## C₁₈H₁₁N₃O₂ in P1
r2SCAN + SOC results
SOC-induced valence-band spin splitting: 0.00 meV
SOC-induced conduction-band spin splitting: 0.00 meV